Simulation summary

| Formula | Space group | System | Functional | Result | expt. |
|---|---|---|---|---|---|
| HfZrGe2O8 | I-4m2, No. 119 | +1.6% biaxial strain in the (100) plane, other dimensions held | DFT-PBEsol | E_strained − E_unstrained 9.750 meV/atom; average in-plane normal stress (+ tensile, − compressive) 8.042 GPa | - |
| In3GaP2As2 | Amm2, No. 38 | +1.12% shear strain between [100] and [010] | DFT (LDA) | E_strained − E_unstrained 0.220 meV/atom; τ 0.251 GPa | - |
| TaSnS3Te | P3m1, No. 156 | - | r2SCAN+D3(BJ) | calculated electronic band gap 0.00 eV | - |
| AlB2-type ScB2 | - | - | r2SCAN+D3(BJ)-ATM | calculated electronic band gap 0.00 eV | band gap 0 eV (a metal, no gap) |